We ran DFT (PBEsol) on Th5Bi3 [P63/mcm] and found that its density of states within about 0.4 eV of the Fermi energy is 1.226 states/eV per atom.
We ran HSE06@PBE on 4H-zinc sulphide(11$\bar{2}$0) (slab thickness = 9.6 Å) and found that its calculated smallest direct gap is 3.595 eV. In experiments on bulk ZnS (4H, P63mc), the band gap is 3.85 eV.
We ran rev-vdW-DF2 on AlB2-type lutetium diboride(11$\bar{2}$0) (slab thickness = 8.0 Å) (remark: doubtful) and found that its density of states within about 0.2 eV of the Fermi energy is 0.369 states/eV per atom.
We ran SCAN on trichromium silicide [Pm$\bar{3}$n, No. 223] and found that its density of states within about 0.4 eV of the Fermi energy is 0.650 states/eV per atom.
When a sheet of InGaS2 [R3m] (4 layers) is calculated with DFT-LDA (remark: doubtful), the valence band maximum below the vacuum level is 6.32 eV.
When the neutral B vacancy (VB) (9-fold site) in scandium ruthenium boride (ScRuB) [P31m, No. 157] (vs. pure elements, 27 atoms/cell) is calculated with PET-OMat-S (machine-learned potential), the formation energy is 0.83 eV.
We ran DFT (PBEsol) on a Bi substitutional on Zn (BiZn) in Li$_{3}$Zn intermetallic [Fm$\bar{3}$m, No. 225] (1-in-8 replacement) and found that its density of states within about 0.4 eV of the Fermi energy is 0.401 states/eV per atom.
We ran r2SCAN meta-GGA on trigonal barium disilicide [P$\bar{3}$m1, No. 164] and found that its density of states within about 0.2 eV of the Fermi energy is 0.299 states/eV per atom and its average v$_{F}$ is 5.691 10⁵ m/s.
We ran DFT (PBEsol) on TiTa2Nb2N5 [C2/m] and found that its unit cell dimension a is 9.765 angstrom, its unit-cell edge length b is 4.317 angstrom, its lattice constant c is 6.873 angstrom and its conventional-cell β is 134.7 deg.
We ran r2SCAN meta-GGA on tetragonal lanthanum dicarbide(110) (slab thickness = 5.5 Å) and found that its specific surface energy is 0.67 J m-2.
When SnGeN$_{2}$ [Ima2, No. 46] is calculated with DFT (PBEsol), the formation energy is -0.01 eV atom⁻¹.
When aluminum indium gallium phosphide (AlInGa2P4) [I-42m] is calculated with DFT-LDA (remark: doubtful: it includes the strain energy of another functional's geometry), the energy relative to the composition-weighted average of InGaP$_{2}$ and AlGaP$_{2}$ in their P$\bar{4}$m2 forms is -2.124 meV atom⁻¹.